DFT results

Within r2SCAN+rVV10, the reaction Ru(CO)3(tmm·H)* + H2 → RuH(CO)3(tmm·H)* + H* (with that H on an atom that held the fragment) on amorphous WO3 with 4.1 OH per nm² (a model of tungsten's native oxide), carrying the product of O-H* + Ru(tmm)(CO)3 → O-Ru(CO)3(tmm·H)* (1.46 nm² cell) (remark: one patch of a glass that a learned potential made) is found to have a d_TS(H–O) of the bond formed in the reaction of 1.98 angstrom, a d_TS(Ru–H) of the bond formed in the reaction of 2.38 angstrom, a H-H distance at the transition state, for a bond that the reaction breaks of 0.76 angstrom and a lower bound on the imaginary frequency of the transition state of 272 cm^-1.

The reaction O-H* + Hf(OtBu)4 → O-Hf(OtBu)3* + tBuOH (Hf(OtBu)4 = tetrakis(tert-butoxo)hafnium) on OH/4H-SiC(0001) (one OH on every first-layer Si) (1.80 nm² cell) was studied in r2SCAN+rVV10 (remark: on the hexagonally stacked one of this polytype's two terraces), where its d_TS(H–O) of the bond formed in the reaction equals 1.41 angstrom, its d_TS(Hf–O) of the bond formed in the reaction equals 2.27 angstrom, its O–H separation at the saddle point for the bond that breaks equals 1.07 angstrom, its Hf–O separation at the saddle point for the bond that breaks equals 2.12 angstrom, its lower bound on the imaginary frequency of the transition state equals 66 cm^-1 and its zero-point correction to the activation energy measured from the separated reactants equals 0.02 eV.

The reaction MoO2(acac)* + H2 → MoHO2* + Hacac on amorphous TiO2 with 4.1 OH per nm², carrying the product of O-H* + MoO2(acac)2 → O-MoO2(acac)* + Hacac (1.46 nm² cell) was studied in r2SCAN+rVV10 (remark: one patch of a glass that a learned potential made; the precursor's own reaction is doubtful), where its d_TS(H–O) of the bond formed in the reaction equals 1.46 angstrom, its d_TS(Mo–H) of the bond formed in the reaction equals 1.97 angstrom, its H-H distance at the transition state, for a bond that the reaction breaks equals 0.85 angstrom, its shorter of the two scissile molybdenum–oxygen bond distances at the transition state equals 1.93 angstrom, its longer of the two scissile Mo–O bond lengths in the TS geometry equals 3.56 angstrom and its lower bound on the imaginary frequency of the transition state equals 373 cm^-1.

The reaction C4H7O2* + H2 → nPrCOOH + H* at a full inhibitor layer of butanoic acid (bound by nPrCOOH + OH* → C4H7O2* + H2O; 0.7 per nm²) on methylated amorphous SiO2 with 2.8 Si-CH3/nm² and 1.4 OH/nm² (model of SiOCH) (1.45 nm² cell) was studied in r2SCAN+rVV10 (remark: one patch of a glass that a learned potential made; the slab may have a lower form), where its d_TS(H–O) of the bond formed in the reaction equals 1.16 angstrom, its d_TS(H–Si) of the bond formed in the reaction equals 1.65 angstrom, its H-H distance at the transition state, for a bond that the reaction breaks equals 1.05 angstrom, its O–Si separation at the saddle point for the bond that breaks equals 1.78 angstrom, its lower bound on the imaginary frequency of the transition state equals 574 cm^-1 and its zero-point correction to the activation energy measured from the separated reactants equals 0.17 eV.

The reaction C2H5O* + H2O → EtOH + OH* at a full inhibitor layer of ethanol (bound by EtOH + OH* → C2H5O* + H2O; 5.7 per nm²) on native cobalt oxide, modelled as wurtzite CoO(0001) with 5.7 bridging OH/nm² (1.40 nm² cell) was studied in r2SCAN+rVV10 (remark: the reference surface relaxed to a lower form), where its d_TS(H–O) of the bond formed in the reaction equals 1.36 angstrom, its d_TS(O–Co) of the bond formed in the reaction equals 2.05 angstrom, its O–H separation at the saddle point for the bond that breaks equals 1.08 angstrom, its smallest of the 3 scissile oxygen–cobalt bond distances at the transition state equals 1.97 angstrom, its longest oxygen–cobalt distance in the transition state among the 3 such bonds broken in the reaction equals 2.93 angstrom and its lower bound on the imaginary frequency of the transition state equals 70 cm^-1.

The reaction O-H* + MoO2(acac)2 → O-MoO2(acac)* + Hacac (MoO2(acac)2 = bis(acetylacetonato)dioxomolybdenum) on Cu2O(100) with 5.6 bridging OH/nm² (model of native copper oxide) (1.43 nm² cell) was studied in r2SCAN+rVV10 (remark: crowded by its periodic images; the saddle covers only part of the step), where its d_TS(H–O) of the bond formed in the reaction equals 1.83 angstrom, its d_TS(Mo–O) of the bond formed in the reaction equals 2.20 angstrom, its O–H separation at the saddle point for the bond that breaks equals 0.98 angstrom, its shorter of the two scissile molybdenum–oxygen bond distances at the transition state equals 2.08 angstrom, its longer of the two scissile Mo–O bond lengths in the TS geometry equals 2.83 angstrom and its lower bound on the imaginary frequency of the transition state equals 74 cm^-1.

Within r2SCAN+rVV10, the reaction C5H9O2* + H2O → tBuCOOH + OH* at a full inhibitor layer of pivalic acid (bound by tBuCOOH + OH* → C5H9O2* + H2O; 3.3 per nm²) on amorphous HfO2 with 6.7 OH per nm² (1.19 nm² cell) (remark: one patch of a glass that a learned potential made) is found to have a H-O distance at the transition state (a bond that the reaction forms, shorter of two) of 1.13 Å, a H-O distance at the transition state (a bond that the reaction forms, longer of two) of 1.42 Å, a d_TS(O–Hf) of the bond formed in the reaction of 2.13 angstrom, a shorter of the two scissile oxygen–hydrogen bond distances at the transition state of 1.06 angstrom, a longer of the two scissile O–H bond lengths in the TS geometry of 1.32 angstrom and a C–Hf separation at the saddle point for the bond that breaks of 3.20 angstrom.

The reaction C6H12BO3* + H* → C6H13BO3 at a full inhibitor layer of pinacolborane (bound by HBpin + H* → BC6H12O2* + H2; 2.7 per nm²) on amorphous Al2O3 with 7.2 OH per nm² (1.11 nm² cell) was studied in r2SCAN+rVV10 (remark: one patch of a glass that a learned potential made; the slab has a lower form), where its d_TS(H–O) of the bond formed in the reaction equals 1.07 angstrom, its O–H separation at the saddle point for the bond that breaks equals 1.43 angstrom, its O–Al separation at the saddle point for the bond that breaks equals 2.08 angstrom, its lower bound on the imaginary frequency of the transition state equals 353 cm^-1 and its ZPE contribution to the barrier height equals -0.12 eV.

The reaction C8H18O3P* + H2O → OctPO3H2 + OH* at a full inhibitor layer of octylphosphonic acid (bound by OctPO3H2 → PC8H18O3* + ½ H2; 5.4 per nm²) on W(110) (clean surface) (1.48 nm² cell) was studied in r2SCAN+rVV10, where its d_TS(H–O) of the bond formed in the reaction equals 1.35 angstrom, its O–H separation at the saddle point for the bond that breaks equals 1.06 angstrom and its lower bound on the imaginary frequency of the transition state equals 96 cm^-1.

Within r2SCAN+rVV10, the reaction C5H7O2* + H2 → Hacac + H* at a full inhibitor layer of acetylacetone (enol) (bound by Hacac + OH* → C5H7O2* + H2O; 2.5 per nm²) on OH-terminated disordered RuO2 layer on Ru(0001) at 3.8 OH/nm², modelling native ruthenium oxide (1.57 nm² cell) (remark: one patch of a glass that a learned potential made) is found to have a d_TS(H–O) of the bond formed in the reaction of 1.93 angstrom, a H-H distance at the transition state, for a bond that the reaction breaks of 0.76 angstrom, a smallest of the 3 scissile oxygen–ruthenium bond distances at the transition state of 2.10 angstrom, a longest oxygen–ruthenium distance in the transition state among the 3 such bonds broken in the reaction of 3.00 angstrom, a lower bound on the imaginary frequency of the transition state of 361 cm^-1 and a zero-point correction to the activation energy measured from the separated reactants of 0.07 eV.

The reaction C5H9O2* + H2O → tBuCOOH + OH* at a full inhibitor layer of pivalic acid (bound by tBuCOOH → C5H9O2* + ½ H2; 3.8 per nm²) on Ru(0001) (clean surface) (1.57 nm² cell) was studied in r2SCAN+rVV10, where its d_TS(H–O) of the bond formed in the reaction equals 1.09 angstrom, its O–H separation at the saddle point for the bond that breaks equals 1.32 angstrom and its lower bound on the imaginary frequency of the transition state equals 74 cm^-1.